{"formula": "tetragonal (P42/nmc) ZrO2 with Ce on 6.25% of the cation sites", "case": "clamped to the polar phase's (001) plane at -2% biaxial strain, in its own lowest orientation, one quasi-random Zr30Ce2O64 cell", "xc": "r2SCAN+rVV10", "remark": "this method missed its lab check", "total energy difference with respect to the Pca2_1 ferroelectric film [meV per formula unit]": 5.1}
{"formula": "aqueous [Fe(C2H2O2S)(H2O)4]⁺", "case": "octahedral, sextet, ligand bound by 1 carboxyl O and 1 thiol S; ligand, in any protonation state: thioglycolate", "xc": "ωB97M-V/SMD//B3LYP-D4 with no outer waters", "remark": "a ligand is largely a radical, so the oxidation state is only formal", "E_HOMO [eV]": -9.146, "LUMO energy (may be a diffuse state) [eV]": -1.922, "gas-to-solution transfer energy (continuum solvent model) [kJ mol⁻¹]": -406.5, "dipole moment relative to the centre of mass [D]": 18.62}
{"formula": "gas-phase dissociation Si(NMe2)2(OMe) → Si(NMe2)2 + OCH3", "xc": "ωB97M-V//ωB97X-D3(BJ)", "remark": "not checked against measurements", "BDE(0 K) [eV]": 2.74}
{"formula": "H adsorbed on free-standing monolayer 1T-ZrSe₂", "xc": "HSE", "remark": "such sites, shapes and spins missed their lab check", "z(H) − z(outer atomic plane), charge state q = -1 [Å]": 0.59, "q_Bader(H), charge state -1 [e]": -0.33}
{"formula": "adsorbate-free Cu(111)", "case": "C atom (bonded to H, O and C) of intact adsorbed MeCHO, surface coverage 1.14 nm⁻²", "xc": "PBEsol ΔSCF on r2SCAN+rVV10 geometries", "BE(C 1s) relative to the Fermi edge with single-line experimental calibration [eV]": 285.82}
{"formula": "diamond cubic Si", "sg": "Fd-3m", "case": "C on Si's site next to interstitial H, charge +1, C3v symmetry, local vibrational mode: the 3rd highest of 4, 2-fold degenerate", "xc": "PBEsol at r2SCAN's lattice", "harmonic mode frequency ω at a supercell size of 64 sites [cm^-1]": 617}
{"formula": "a free-standing (001) film of 12 cation layers cut from polar orthorhombic (Pca21) Hf0.5Zr0.5O2", "case": "polar axis c, Hf and Zr in alternate planes, bare, faces named by its polarization as cut", "xc": "r2SCAN+rVV10", "remark": "not checked against measurements; the film left that phase as it relaxed, and what it became depends on the search", "vertical distance from cation layer 1 to cation layer 2, counted from the surface with positive bound charge [Å]": 2.733, "vertical distance from cation layer 2 to cation layer 3, counted from the surface with positive bound charge [Å]": 2.646, "vertical distance from cation layer 3 to cation layer 4, counted from the surface with positive bound charge [Å]": 2.641, "vertical distance from cation layer 4 to cation layer 5, counted from the surface with positive bound charge [Å]": 2.651, "vertical distance from cation layer 5 to cation layer 6, counted from the surface with positive bound charge [Å]": 2.631, "vertical distance from cation layer 6 to cation layer 7, counted from the surface with positive bound charge [Å]": 2.599}
{"formula": "vacant O site near the interface of SiO₂ on both polar faces of Al₀.₂₅Ga₀.₇₅N", "case": "1.0 Å into the amorphous SiO2 from interface 1, the metal face, (0001), of Al0.25Ga0.75N against SiO2, total charge 0, reaction: the O vacancy + H2 → 2 H on its cations", "xc": "HISS", "remark": "one path at one site in one model; not checked against measurements", "energy of the transition state with respect to the neutral site plus free H₂ [eV]": 1.18, "EFS − E(site⁰) − E(H₂, gas) [eV]": -0.39}